## tetragonal CdZnTe2(100) [zincblende (110)]/tetragonal AgAlTe2(110), coincidence cell 4
r2SCAN+rVV10 results
remark: this method missed its lab check
VBM of the film relative to the substrate: 0.05 eV
CBM of the film relative to the substrate: -0.41 eV

## interface between Pt3In and InAs(110)
DFT (r2SCAN) results
interfacial energy γ: 0.53 J/m²

## P4/nmm PrOBr(001) on P-43m Cu3TaTe4(100)
r2SCAN+rVV10 results
interface separation energy: 0.51 J/m²
shortest interatomic distance across the interface: 2.52 Å
interfacial dipole: 0.23 eV

## interface between Rh and diamond(100)
r2SCAN with HSE06 band edges results
remark: this method failed its lab check
electron Schottky barrier: 4.29 eV
hole Schottky barrier: 1.00 eV